Simulation summary

- amorphous InGaZnO4 with 6.9 OH per nm², band of the rock of CH3 bonded to Si (the 2nd highest in wavenumber of 3 such; one mode per cell) at the reacting site before the step O-H* + O-SiMe2(NMe2)* → (O)2SiMe2* + HNMe2 (earlier: SiMe2(NMe2)2 binds at O-H and loses NMe2 as HNMe2), 1.2 nm² cell: r²SCAN+rVV10 (remark: such values missed their lab check in r2SCAN+rVV10; one small patch, and a learned potential made the glass) wave number (harmonic) 745 1/cm, harmonic wavenumber after deuteration (H → D) 577 1/cm
- α-cristobalite SiO2(101) with 4.9 single silanols per nm², band of the Si-O stretch of O bonded to Hf and Si (mixed with the Hf-O stretch of O bonded to Hf and Si; one mode per cell) at the reacting site after the step Hf-O-H* + TiCl4 → Hf-O-TiCl3* + HCl (earlier: HfCl4 binds at O-H and loses Cl as HCl, then H2O replaces the grafted group's Cl with OH, releasing HCl (three times)), 1.6 nm² cell: r²SCAN+rVV10 (remark: such values missed their lab check in r2SCAN+rVV10; the product may have lower forms) wave number (harmonic) 1026 1/cm, harmonic wavenumber after deuteration (H → D) 1029 1/cm
- hydroxylated m-HfO2(-111) with 2.3 terminal and 2.3 bridging OH groups per nm², band of the O-H stretch of hydrogen-bonded OH bonded to Hf and In (one mode per cell) at the reacting site after the step O-H* + InMe3 → O-InMe2* + CH4, cell area 1.3 nm²: rev-vdW-DF2 (remark: such values missed their lab check in r2SCAN+rVV10; the product may have lower forms) wave number (harmonic) 3598 1/cm
- ZB gallium arsenide, Si-Be pair (Si_Ga–Be_Ga), charge 0, Cs symmetry, local vibrational mode: the highest of 6: r2SCAN meta-GGA wave number within the harmonic approximation 483 1/cm, harmonic mode frequency ω (64-site supercell, Brillouin zone sampled at one point) 492 1/cm
- β-phase Si3N4 (0001) surface with areal densities of 6.0 OH/nm² and 6.0 NH/nm², band of the O-H stretch of hydrogen-bonded OH bonded to Si (3 modes per cell) at the reacting site before the step O-H* + HfCl4 → O-HfCl3* + HCl, cell area 1.5 nm²: r²SCAN+rVV10 (remark: such values missed their lab check in r2SCAN+rVV10) harmonic freq. (intensity-weighted avg.) 3607 1/cm, harmonic wavenumber after deuteration (H → D) 2624 1/cm
- silicon (001) (clean, 2x1 reconstruction), gain peak (mostly the symmetric N-H stretch of NH2 bonded to Ge) in the infrared difference spectrum (after less before, reacting groups only, field normal to the surface, 20 cm-1 line width) of the step NH3(g) → NH2* + H* (at neighbouring atoms of two dimers in one row (bare Ge and bare Ge)), cell area 2.4 nm²: r²SCAN+rVV10 (remark: the product may have lower forms) wave number (harmonic) 3452 1/cm
- alpha-Al2O3 (R-3c), Ga on Al's site next to interstitial O, charge +1, C1 symmetry, local vibrational mode: the only one, mainly a stretch of O-O: r2SCAN meta-GGA (remark: its lab check passed, but had no case like this) wave number within the harmonic approximation 1135 1/cm, harmonic frequency ω with the defect oxygen atom labeled as ¹⁸O instead of ¹⁶O 1105 1/cm, ω_harm (¹⁶O → ¹⁸O at an O 1.35 Å from the defect O) 1104 1/cm
- Ir(111) covered by a quarter monolayer of fcc-hollow O in a (2×2) structure, band of the antisymmetric Ru-C stretch of CH bonded to two C and Ru (mixed with the skeletal bend at Ru bonded to 10 C; skeletal bend at C bonded to three C and Ru; the higher in wavenumber of 2 such; one mode per cell) at the reacting site after the step Ru(EtCp)2 → C14H17Ru* + H* (Ru(EtCp)2 dissociates at a C-H bond of an ethyl's CH3), cell area 1.0 nm²: DFT (PBEsol) (remark: such values missed their lab check in r2SCAN+rVV10; the product may have lower forms) wave number (harmonic) 452 1/cm